Calculated properties

Compound; Symmetry; System; Method; WF [eV]
Ga2SnBi2; I4/mmm, no. 139; (101) face, t_film = 11.2 Å; HLE17; 4.8